compound, case, theory, remark, result
HF-mediated Si–O cleavage in the SiF3-OAs(OH)2 model of arsenic-doped oxide in aqueous solution, "3 further explicit waters, etchant at 1 mol/L, associative path", ωB97M-V/C-PCM//B3LYP-D4, this method missed its lab check, Gibbs free energy of activation ΔG‡ at 25 °C for the greatest climb from the reactants or any previously reached minimum 46.5 kJ/mol; log10 of the per-bond transition state theory rate in s⁻¹ at 25 °C in 1 M etchant 4.7
"Si nitride Si-N bond cleavage by H2F3⁻ (Si(OH)3-N(SiH3)2 cluster, aqueous phase)", "3 further explicit waters, etchant at 1 mol/L, associative path", ωB97M-V/C-PCM//B3LYP-D4, this method missed its lab check; ωB97M-V's Si-N barriers are far below those from measured etch rates, Gibbs free energy of activation ΔG‡ at 25 °C for the greatest climb from the reactants or any previously reached minimum 62.0 kJ/mol; log10 of the per-bond transition state theory rate in s⁻¹ at 25 °C in 1 M etchant 1.9
reaction of Si(OSiH3)(OH)F–OSiH3 (model compound for SiO2) with HF and the H3O⁺ ion that cleaves the Si–O linkage in water, "3 further explicit waters, etchant at 1 mol/L, its parts already together, associative path", ωB97M-V/C-PCM//B3LYP-D4, this method missed its lab check, Gibbs free energy of activation ΔG‡ at 25 °C for the greatest climb from the reactants or any previously reached minimum 69.6 kJ/mol; lg(k/s⁻¹) per bond from Eyring theory at 25 °C and c(preassociated etchant) = 1 mol/L 0.6
the aqueous cleavage of the Si-N bond of Si(NH2)F2-N(SiH3)2 (a cluster model of silicon nitride) by F⁻, "3 further explicit waters, etchant at 1 mol/L, associative path", r2SCAN-D4/SMD//B3LYP-D4, "this method missed its lab check; probably overstates the barrier, as another protonated group would leave first; ωB97M-V's Si-N barriers are far below those from measured etch rates", Gibbs free energy of activation ΔG‡ at 25 °C for the greatest climb from the reactants or any previously reached minimum 62.0 kJ/mol; log10 of the per-bond transition state theory rate in s⁻¹ at 25 °C in 1 M etchant 1.9
the aqueous cleavage of the Ge-Ge bond of GeH2(OH)-GeH3 (a cluster model of germanium) by water, "3 further explicit waters, in pure water, direct path with no adduct", ωB97M-V/C-PCM//B3LYP-D4, this method missed its lab check; ωB97M-V's barriers for Ge and SiGe are far above those from measured etch rates, Gibbs free energy of activation ΔG‡ at 25 °C for the greatest climb from the reactants or any previously reached minimum 151.6 kJ/mol; log10 of the pseudo-first-order Eyring rate constant per bond in s⁻¹ at 25 °C in pure water -13.8
NH3-mediated Hf–O bond hydrolysis in Hf(OH)3–OHf(OH)3 (HfO2 cluster model) in water, "3 further explicit waters, etchant at 1 mol/L, hydrolysis", ωB97M-V/SMD//B3LYP-D4, "this method missed its lab check; the metal has fewer neighbors than in many solids, so may react far more easily than its film; the metal may hold too few waters; ωB97M-V's barriers on metals are below measured ones; forms with a further bridge, which can be much lower, were left out", Gibbs free energy of activation ΔG‡ at 25 °C for the greatest climb from the reactants or any previously reached minimum 58.7 kJ/mol; log10 of the per-bond transition state theory rate in s⁻¹ at 25 °C in 1 M etchant 2.5
breaking of the Si–O bond by aqueous HF plus H3O⁺ in a Si(NH2)3-OSiH3 cluster representing silicon oxynitride, "3 further explicit waters, etchant at 1 mol/L, its parts already together, associative path", ωB97M-V/C-PCM//B3LYP-D4, "this method missed its lab check; probably overstates the barrier, as another protonated group would leave first", "effective activation Gibbs energy at 25 °C (maximum rise above the lowest preceding minimum, reactants and off-path minima included) 102.7 kJ/mol; lg(k/s⁻¹) per bond from Eyring theory at 25 °C and c(preassociated etchant) = 1 mol/L -5.2"
cleavage of the Si–N bond of the silicon nitride cluster model Si(NH2)2(OH)-NHSiH3 by NH3 in aqueous solution, "3 further explicit waters, etchant at 1 mol/L, an alternative to the lowest path found, associative path", r2SCAN-D4/SMD//B3LYP-D4, this method missed its lab check; ωB97M-V's Si-N barriers are far below those from measured etch rates, Gibbs free energy of activation ΔG‡ at 25 °C for the greatest climb from the reactants or any previously reached minimum 91.6 kJ/mol
Si–C bond scission by water in the low-k SiOCH cluster model SiF3–CH3 under aqueous conditions, "3 further explicit waters, in pure water, associative path", ωB97M-V/C-PCM//B3LYP-D4, this method missed its lab check, Gibbs free energy of activation ΔG‡ at 25 °C for the greatest climb from the reactants or any previously reached minimum 161.5 kJ/mol; log10 of the pseudo-first-order Eyring rate constant per bond in s⁻¹ at 25 °C in pure water -15.5
"aqueous GeH2(SiH3)-OH + HF2⁻ reaction (Ge–O cleavage, SiGe cluster model)", "3 further explicit waters, etchant at 1 mol/L, associative path", PBE0-D3(BJ)/SMD//B3LYP-D4, this method missed its lab check, Gibbs free energy of activation ΔG‡ at 25 °C for the greatest climb from the reactants or any previously reached minimum 50.1 kJ/mol; log10 of the per-bond transition state theory rate in s⁻¹ at 25 °C in 1 M etchant 4.0
Si–N bond cleavage by F⁻ in the silicon nitride cluster model Si(OH)3-NHSiH3 in aqueous solution, "3 further explicit waters, etchant at 1 mol/L, associative path", ωB97M-V/C-PCM//B3LYP-D4, this method missed its lab check; ωB97M-V's Si-N barriers are far below those from measured etch rates, Gibbs free energy of activation ΔG‡ at 25 °C for the greatest climb from the reactants or any previously reached minimum 61.1 kJ/mol; log10 of the per-bond transition state theory rate in s⁻¹ at 25 °C in 1 M etchant 2.1
cleavage of the Si–N bond in the silicon nitride model cluster Si(NH2)3-NHSiH3 by aqueous OH⁻ in the presence of N(CH3)4⁺, "3 further explicit waters, etchant at 1 mol/L, its parts already together, associative path", LC-ωPBE-D3(BJ)/SMD//B3LYP-D4, this method missed its lab check; ωB97M-V's Si-N barriers are far below those from measured etch rates, Gibbs free energy of activation ΔG‡ at 25 °C for the greatest climb from the reactants or any previously reached minimum 74.4 kJ/mol; lg(k/s⁻¹) per bond from Eyring theory at 25 °C and c(preassociated etchant) = 1 mol/L -0.2
H3PO4-mediated Si–O bond hydrolysis in Si(OH)3–OSi(OH)3 (SiO2 cluster model) in water, "3 further explicit waters, etchant at 1 mol/L, associative path", LC-ωPBE-D3(BJ)/SMD//B3LYP-D4, this method missed its lab check; a lower path may exist, Gibbs free energy of activation ΔG‡ at 25 °C for the greatest climb from the reactants or any previously reached minimum 90.0 kJ/mol; log10 of the per-bond transition state theory rate in s⁻¹ at 25 °C in 1 M etchant -3.0
Si–O bond cleavage by aqueous OH⁻ in the low-k organosilicate cluster model Si(CH3)2F-OSiH3, "3 further explicit waters, etchant at 1 mol/L, associative path", LC-ωPBE-D3(BJ)/SMD//B3LYP-D4, this method missed its lab check, Gibbs free energy of activation ΔG‡ at 25 °C for the greatest climb from the reactants or any previously reached minimum 56.5 kJ/mol; log10 of the per-bond transition state theory rate in s⁻¹ at 25 °C in 1 M etchant 2.9
the aqueous cleavage of the Si-C bond of Si(OH)F2-CH3 (a cluster model of a low-k organosilicate) by HF, "3 further explicit waters, etchant at 1 mol/L, an alternative to the lowest path found, associative path", r2SCAN-D4/SMD//B3LYP-D4, this method missed its lab check, Gibbs free energy of activation ΔG‡ at 25 °C for the greatest climb from the reactants or any previously reached minimum 129.5 kJ/mol
Ge–Si bond-breaking reaction of the SiGe model cluster Ge(SiH3)(OH)2-SiH3 with HF and AcOH in water, "3 further explicit waters, etchant at 1 mol/L, its parts already together, associative path", ωB97M-V/SMD//B3LYP-D4, this method missed its lab check; ωB97M-V's barriers for Ge and SiGe are far above those from measured etch rates, Gibbs free energy of activation ΔG‡ at 25 °C for the greatest climb from the reactants or any previously reached minimum 140.1 kJ/mol; lg(k/s⁻¹) per bond from Eyring theory at 25 °C and c(preassociated etchant) = 1 mol/L -11.8
H3O⁺ attack on SiH(SiH3)(OH)-SiH3 (a molecular model of silicon) in water with hydrolysis of the Si–Si bond, "3 further explicit waters, etchant at 1 mol/L, associative path", DLPNO-CCSD(T)/CBS//B3LYP-D4 plus ωB97M-V/SMD solvation, "this method missed its lab check; probably too high, as the hydronium must stay beside the bond", Gibbs free energy of activation ΔG‡ at 25 °C for the greatest climb from the reactants or any previously reached minimum 167.3 kJ/mol; log10 of the per-bond transition state theory rate in s⁻¹ at 25 °C in 1 M etchant -16.5
aqueous Si-Si cleavage reaction between HF and the SiH2(OH)-SiH3 cluster model of silicon, "3 further explicit waters, etchant at 1 mol/L, associative path", ωB97M-V/C-PCM//B3LYP-D4, this method missed its lab check, Gibbs free energy of activation ΔG‡ at 25 °C for the greatest climb from the reactants or any previously reached minimum 92.2 kJ/mol; log10 of the per-bond transition state theory rate in s⁻¹ at 25 °C in 1 M etchant -3.4
the aqueous cleavage of the Zr-N bond of ZrF3-NHZr(OH)3 (a cluster model of the oxidised surface of a nitride of Zr) by HF2⁻, "3 further explicit waters, etchant at 1 mol/L, a path on which the metal first binds the new group", LC-ωPBE-D3(BJ)/SMD//B3LYP-D4, "this method missed its lab check; another path, with a much lower barrier, may be taken instead; the metal has fewer neighbors than in many solids, so may react far more easily than its film; the metal may hold too few waters; ωB97M-V's barriers on metals are below measured ones; forms with a further bridge, which can be much lower, were left out", Gibbs free energy of activation ΔG‡ at 25 °C for the greatest climb from the reactants or any previously reached minimum 84.2 kJ/mol; log10 of the per-bond transition state theory rate in s⁻¹ at 25 °C in 1 M etchant -2.0
"Si–Si bond-breaking reaction of NH4⁺/F⁻ with Si(OH)3-SiH3, a cluster model for silicon, in water", "3 further explicit waters, etchant at 1 mol/L, its parts already together, an alternative to the lowest path found, associative path", ωB97M-V/SMD//B3LYP-D4, this method missed its lab check, Gibbs free energy of activation ΔG‡ at 25 °C for the greatest climb from the reactants or any previously reached minimum 56.1 kJ/mol
the aqueous oxidation of the Ge-Ge bond of GeH2(OH)-GeH3 (a cluster model of germanium) by HO2⁻, "3 further explicit waters, etchant at 1 mol/L, an alternative to the lowest path found, multistep oxidation", r2SCAN-D4/SMD//B3LYP-D4, "this method missed its lab check; rough, as a constrained structure stands in for a saddle; ωB97M-V's barriers for Ge and SiGe are far above those from measured etch rates", Gibbs free energy of activation ΔG‡ at 25 °C for the greatest climb from the reactants or any previously reached minimum 43.2 kJ/mol
aqueous cleavage of the Si-O bond of Si(OH)2-O in the ring Si(OH)2O(Si(OH)2O)2 (a cluster model of strained SiO2) by OH⁻, "3 further explicit waters, etchant at 1 mol/L, associative path", LC-ωPBE-D3(BJ)/SMD//B3LYP-D4, this method missed its lab check, Gibbs free energy of activation ΔG‡ at 25 °C for the greatest climb from the reactants or any previously reached minimum 53.8 kJ/mol; log10 of the per-bond transition state theory rate in s⁻¹ at 25 °C in 1 M etchant 3.4
the aqueous oxidation of the Ge-Si bond of GeH(GeH3)2-SiH3 (a cluster model of SiGe) by HO2⁻, "3 further explicit waters, etchant at 1 mol/L, multistep oxidation", LC-ωPBE-D3(BJ)/SMD//B3LYP-D4, this method missed its lab check; ωB97M-V's barriers for Ge and SiGe are far above those from measured etch rates, Gibbs free energy of activation ΔG‡ at 25 °C for the greatest climb from the reactants or any previously reached minimum 90.9 kJ/mol; log10 of the per-bond transition state theory rate in s⁻¹ at 25 °C in 1 M etchant -3.1
aqueous-phase reaction in which H2O2 oxidizes the Ge-H bond of a Ge(SiH3)3-H cluster used to model SiGe, "3 further explicit waters, etchant at 1 mol/L, one-step oxidation", ωB97M-V/SMD//B3LYP-D4, "this method missed its lab check; B3LYP-D4 and ωB97M-V disagree, so the saddle may be misplaced; probably too high, as this functional overestimates saddles with a long O-O bond; ωB97M-V's barriers for Ge and SiGe are far above those from measured etch rates", "Gibbs free energy of activation ΔG‡ at 25 °C for the greatest climb from the reactants or any previously reached minimum 161.7 kJ/mol; log10 of the per-bond transition state theory rate in s⁻¹ at 25 °C in 1 M etchant -15.5; log10 of the bimolecular Eyring rate constant per bond (L mol⁻¹ s⁻¹, 25 °C, dilute limit) -15.5"